Simulation summary

Task: estimate the PET-OMAD-S (machine-learned potential) result for La6C2N (C2/m).
Answer: cell volume per atom 25.6 Å³ per atom

Q: What does HSE give for Cu4CoSnSiS7 (P1) (remark: not the ground state)?
A: The reciprocal of the direction-averaged inverse hole effective mass is 0.508 mₑ, the maximum local spin moment is 2.554 Bohr magnetons and the mixing energy relative to Cu4CoSi2S7 and Cu4CoSn2S7 in the C2 structure is 2.250 meV atom⁻¹.

Task: estimate the LAK result for vanadium at the Nb position in TaNbC (P3m1) (x_V = 25%).
Answer: DOS within ~0.4 eV of EF 0.315 states/eV per atom

Q: What does BLYP give for LaPdAuGe2 (P4/nmm)?
A: The DOS within ~0.2 eV of EF is 0.426 states/eV per atom.

Q: What does GGA-PBEsol give for Co2PtNi2(001) surface (C2/m) (12.1 Å thick film)?
A: The WF is 4.32 eV.

Task: estimate the DFT-LDA result for a freestanding sheet of InGaSe3 (Cmc21) (2 ML).
Answer: computed minimum direct energy gap 1.042 eV

Q: What does SG4 give for In substituting for Mg in SrMg2Rh (Cmcm) (1 in 16)?
A: The DOS within ~0.4 eV of EF is 0.531 states/eV per atom.

Q: What does GGA-PBEsol give for Y2Rh2Au (P4/mbm)?
A: The cell volume per atom is 19.5 Å³ per atom.